Computed values

According to rSCAN, ZrSiC2 in P3m1 (uniaxial [11-20] strain of +1.2%) has a calculated energy gap of 1.16 eV.

At the LDA level, Ti2YN in P6_3/mmc (with the lattice vectors of Ti2InN) shows a density of states N(E) averaged over approximately E_F ± 0.2 eV of 1.043 states/eV per atom.